Simulation summary

Cu2STe in P4mm / rev-vdW-DF2 / heat of formation: -0.1 eV atom⁻¹
Au8 Ba3 Sn3 in C2/m / LDA / heat of formation: -0.5 eV atom⁻¹
Ag1 C2 F6 O6 S2 in P-1, freestanding sheet, 1 layer thick / rVV10 / heat of formation: -1.3 eV atom⁻¹
Se4 Sn1 Ta1 in C2/m, freestanding sheet, 1 layer thick / vdW-DF-C09 (remark: doubtful: it includes the strain energy of another functional's geometry) / heat of formation: -0.4 eV atom⁻¹
C1 F2 N2 Sr2 in P-3m1 / PBEsol / heat of formation: -2.2 eV atom⁻¹
MoPt2Se4STe in P1 / rev-vdW-DF2 / heat of formation: -0.3 eV atom⁻¹
Al2 Ge1 S1 in I-42d / PBEsol / heat of formation: -0.4 eV atom⁻¹
Ba1 Ge1 O3 in P2_12_12_1 / SevenNet-0+D3(BJ) (machine-learned potential) / heat of formation: -2.4 eV atom⁻¹
Cr1 Fe1 Mo1 in Cmmm / r2SCAN (remark: doubtful) / heat of formation: 0.2 eV atom⁻¹
Cu3 Ir1 in P6_3/mmc / PBEsol / heat of formation: 0.2 eV atom⁻¹
Cu3 O8 Ta2 in P-1 / SevenNet-0 (machine-learned potential) (remark: not the ground state) / heat of formation: -1.8 eV atom⁻¹
Al6 Ga1 In1 Sb8 in Cm / LDA (remark: doubtful: it includes the strain energy of another functional's geometry) / heat of formation: -0.1 eV atom⁻¹
Se8 Ta3 W1 in Cm / rVV10 / heat of formation: -0.7 eV atom⁻¹
Pt1 S3 Te1 Zr1 in P3m1 / rev-vdW-DF2 / heat of formation: -1.0 eV atom⁻¹
Al4 Cu1 Ru1 in P4/nbm / PET-OMAD-S (machine-learned potential) / heat of formation: -0.3 eV atom⁻¹
BaPbTaNbO6 in I4/mmm / PBEsol / heat of formation: -2.6 eV atom⁻¹
LiCuIn4AsPS4 in Pmn21 / PBEsol / heat of formation: -0.5 eV atom⁻¹
Ba5 Bi2 O2 in C2/m / N12 (remark: doubtful: it includes the strain energy of another functional's geometry) / heat of formation: -1.5 eV atom⁻¹
Bi3 Ca2 In2 in C2/m / r2SCAN+D3(BJ)+SOC (remark: doubtful: it includes the strain energy of another functional's geometry) / heat of formation: -0.5 eV atom⁻¹
Y4RuCu3 in P4/mmm / r2SCAN / heat of formation: -0.3 eV atom⁻¹
Ca3 Si4 Zn2 in C2/m / PBEsol / heat of formation: -0.5 eV atom⁻¹
SnSi3O8 in P3 / WC (remark: doubtful: it includes the strain energy of another functional's geometry) / heat of formation: -2.4 eV atom⁻¹
Ag2 Au4 Cd2 Li1 in Cm / HSE06 / heat of formation: -0.2 eV atom⁻¹
Co5 Fe7 Pd2 in P4/mmm / PBEsol / heat of formation: 0.0 eV atom⁻¹